DFT results

Task: estimate the PBE result for an ultrathin sheet of W2Se3S (uniaxial strain ε_xx = +1%, x ∥ shortest lattice vector).
Answer: electron affinity 3.68 eV

Q: What does r²SCAN give for an ultrathin sheet of GeSb2Se4 (remark: doubtful)?
A: The electron affinity is 4.75 eV.

Task: estimate the TPSS result for a sheet of GePH6F (remark: doubtful).
Answer: electron affinity 2.79 eV

Task: estimate the PBE0@PBE result for a sheet of GaSe.
Answer: electron affinity 3.13 eV

Task: estimate the PBE result for a sheet of LiInCl4.
Answer: electron affinity 4.57 eV

Task: estimate the revTPSS result for an ultrathin sheet of germanium(IV) selenide (GeSe2) (in-plane strain: +3.2%, biaxial).
Answer: electron affinity 5.85 eV

Task: estimate the BLYP result for an ultrathin sheet of InGaSSe (remark: doubtful).
Answer: electron affinity 4.54 eV

Task: estimate the HSE06 result for an ultrathin sheet of Mo2S3Se (in-plane strain: +2%, biaxial) (remark: doubtful).
Answer: electron affinity 4.59 eV